Calculated properties

CuInSn (space group P42/mmc)
functional: DFT (PBEsol)
phonon-limited resistivity at 300 K: 7.5 μΩ cm